First-principles data

Formula; Space group; Functional; Imaginary part of the interband dielectric function at 0.5 eV; Imaginary part of the interband dielectric function at 0.75 eV; Imaginary part of the interband dielectric function at 1 eV; Imaginary part of the interband dielectric function at 1.25 eV; Imaginary part of the interband dielectric function at 1.5 eV; Imaginary part of the interband dielectric function at 2 eV
CoPdZnZr; F-43m, cubic; r2SCAN meta-GGA; 63; 36; 27; 26; 22; 19